At the r2SCAN+rVV10 level, monoclinic Ag9Cu9Al16In2 in Cm (intermediate defect pair) (remark: doubtful: it includes the strain energy of another functional's geometry) shows an energy change ΔE on forming the pair from isolated defects of -0.128 eV. At the DFT-PBEsol level, a Re-on-W substitution (next to 8 W) in cubic ordered W0.75Mo0.25 in Fm-3m (substitution level 1/24) shows a substitutional energy of 0.09 eV. According to DFT-PBEsol, tetragonal Ca2Au3InGa4 in P-4m2 has a volume of 20.4 Å^3/atom. Experimentally, bulk In2S3 (β, I41/amd) has a smallest direct gap of 2.03 eV (300 K, optical). At the HSE06+D3(BJ) level, a sheet of orthorhombic indium(III) sulfide (In2S3) in Pbam (1L nanosheet) shows a computed smallest valence-to-conduction band gap at the same k-point of 2.968 eV and a hole effective mass (harmonic mean over directions) of 0.630 m₀. At the HSE06+D3 level, a sheet of rhombohedral TiSnPtS6 in R3 (1L nanosheet) (remark: doubtful) shows a conduction band minimum below the vacuum level of 5.26 eV. At the hybrid DFT (HSE06) level, a (100) film of Tl2HSBr (about 12 Å thick, orientation given in the ordered crystal's axes, with potassium in place of the outermost thallium) shows an IP of 5.11 eV. According to hybrid DFT (HSE06), a Mo-on-Sb substitution in rhombohedral KB2SbO6 in R-3 (substitution level 1/4) (remark: doubtful: two programs disagree under PBEsol) has a substitutional energy of -1.06 eV. At the PET-OMat-S (machine-learned potential) level, orthorhombic Sc5BiSb3Te in Cmcm shows a bulk modulus of 62 GPa. According to DFT-PBEsol, the tetragonal Rh5Ni4 (101) surface in I4/mmm (6.6 Å thick film) has an average DOS within approximately ±0.2 eV of the Fermi level of 1.772 states/eV per atom, a spin polarization P close to the Fermi level of -2.29 % and a largest single-site spin moment (m_max) of 0.507 μ_B. At the r2SCAN+rVV10 level, a Pb-on-Nb substitution in hexagonal NbAu2 in P6/mmm (substitution level 1/9) (remark: doubtful) shows a substitutional energy of 1.87 eV. According to hybrid DFT (HSE06), orthorhombic CaMgC3 in Pmn2_1 has an average distance from Ca to its 5 nearest neighbors of 2.498 Å. According to hybrid DFT (HSE06), the (111) surface plane of cubic rubidium hexaiodopalladate (Rb2PdI6) in Fm-3m (19.1 Å thick film) has a conduction band minimum below the vacuum level of 5.33 eV. According to DFT-PBEsol, a neutral In-on-Ti antisite in rhombohedral Ti2In2N in R-3m (35-atom supercell) has an average DOS within approximately ±0.4 eV of the Fermi level of 0.459 states/eV per atom. According to DFT (LDA), the trigonal PtAg (10-11) surface in P-3m1 (9.3 Å thick film) has an average DOS within approximately ±0.2 eV of the Fermi level of 0.851 states/eV per atom. According to DFT (r2SCAN), orthorhombic KPdH in Cmcm has an a of 5.462 Å, a length of lattice vector b of 8.875 Å and a cell parameter along the c axis of 5.461 Å. According to DFT (r2SCAN), a neutral N vacancy defect (next to 2 In and 4 Sc) in monoclinic YSc4In3N8 in C2/m (32-atom supercell, referenced to the pure elements) has a defect formation enthalpy ΔHf of 3.10 eV.